a-InGaZnO$_{4}$ (low density, 5.53 g/cc), Zn atom (bonded to 4 O at 1.89 to 2.08 Å), defect-free, quenched sample 7 by DFT-r2SCAN (remark: such values missed their lab check; a learned potential made the glass) => nuclear quadrupole coupling constant C_Q of ⁶⁷Zn 21.6 MHz, quadrupolar asymmetry 0.51
non-crystalline In–Ga–Zn oxide with [In]:[Ga]:[Zn] = 1:1:2, Zn atom (neighbours O at 2.04, 2.05, 2.17, 2.27 and 2.39 Å; H at 1.82 Å; nearest metal In at 3.10 Å; 1.82 Å from the defect) at interstitial H (charge -1; as H on metal; nearest metals Zn at 1.8 Å, In at 1.9 Å, Zn at 2.9 Å, Ga at 3.0 Å and Zn at 3.2 Å) by HSE06 on r2SCAN geometries (remark: such values missed their lab check; a learned potential made the glass; usually not the lowest form at this charge; the sign means little, as η is near 1) => nuclear quadrupole coupling constant C_Q of ⁶⁷Zn -11.7 MHz, quadrupolar asymmetry 0.92
amorphous In-Ga-Zn oxide (In:Ga:Zn = 1:1:4), Zn atom (bonded to 4 O; 3.80 Å from the defect) at an O vacancy holding one H (charge -1; as H on metal; the missing O was bonded to 1 In, 1 Ga and 2 Zn; nearest metals Zn at 1.6 Å, In at 1.6 Å, Zn at 2.1 Å, Zn at 2.4 Å and Ga at 2.9 Å) by LAK on r2SCAN geometries (remark: such values missed their lab check; a learned potential made the glass; it may ionize in a larger cell; metals trap two of the electrons, and in HSE06 such forms are almost never as stable as charge +1) => nuclear quadrupole coupling constant C_Q of ⁶⁷Zn 19.5 MHz
amorphous In-Ga-Zn oxide (In:Ga:Zn = 4:2:3), Zn atom (bonded to 5 O; 3.89 Å from the defect) at an O vacancy holding two H (charge 0; as two H on metals; the missing O was bonded to 3 In; nearest metals In at 2.0 Å, In at 2.2 Å, In at 2.3 Å, Ga at 3.0 Å and Zn at 3.1 Å) by DFT-r2SCAN (remark: such values missed their lab check; a learned potential made the glass) => nuclear quadrupole coupling constant C_Q of ⁶⁷Zn -14.3 MHz, quadrupolar asymmetry 0.16
non-crystalline In-Zn oxide of metal composition In:Zn = 1:3, Zn atom (bonded to 4 O; 2.77 Å from the defect) at interstitial H (charge -1; as a hydroxyl; nearest metals Zn at 2.3 Å, Zn at 2.4 Å, In at 2.7 Å, Zn at 2.7 Å and Zn at 2.8 Å) by LAK on r2SCAN geometries (remark: such values missed their lab check; a learned potential made the glass; it may ionize in a larger cell; metals trap two of the electrons, and in HSE06 such forms are almost never as stable as charge +1) => nuclear quadrupole coupling constant C_Q of ⁶⁷Zn 27.4 MHz
amorphous In-Ga-Zn oxide (In:Ga:Zn = 2:1:1), Zn atom (neighbours O at 1.93, 2.00 and 2.02 Å; H at 1.70 Å; nearest metal Zn at 2.72 Å; 1.7 Å from the defect) at an O vacancy holding one H (charge -1; as H on metal; the missing O was bonded to 1 In, 1 Ga and 1 Zn; nearest metals Zn at 1.9 Å, In at 2.2 Å, Ga at 2.4 Å, Ga at 3.0 Å and Ga at 3.4 Å) by LAK on r2SCAN geometries (remark: such values missed their lab check; a learned potential made the glass; metals trap two of the electrons, and in HSE06 such forms are almost never as stable as charge +1; includes a lasting rearrangement of the glass) => nuclear quadrupole coupling constant C_Q of ⁶⁷Zn 18.6 MHz, quadrupolar asymmetry 0.88
amorphous In-Ga-Zn oxide (In:Ga:Zn = 1:2:1), Zn atom (bonded to 3 O and 1 H; to 4 O without the defect; 1.71 Å from the defect) at an O vacancy holding one H (charge -1; as H on metal; the missing O was bonded to 1 Ga and 3 Zn; nearest metals Zn at 1.7 Å, Zn at 1.8 Å, Zn at 2.3 Å, Ga at 2.8 Å and In at 3.5 Å) by DFT-r2SCAN (remark: such values missed their lab check; a learned potential made the glass; metals trap two of the electrons, and in HSE06 such forms are almost never as stable as charge +1) => nuclear quadrupole coupling constant C_Q of ⁶⁷Zn 21.4 MHz, quadrupolar asymmetry 0.68
non-crystalline In–Ga–Zn oxide with [In]:[Ga]:[Zn] = 1:3:6, Zn atom (bonded to 5 O; 2.93 Å from the defect) at interstitial H (charge -1; as a hydroxyl; nearest metals Zn at 2.3 Å, Zn at 2.4 Å, Ga at 2.4 Å, Zn at 2.7 Å and Zn at 2.9 Å) by HSE06 on r2SCAN geometries (remark: such values missed their lab check; a learned potential made the glass; metals trap two of the electrons, and in HSE06 such forms are almost never as stable as charge +1) => nuclear quadrupole coupling constant C_Q of ⁶⁷Zn 22.6 MHz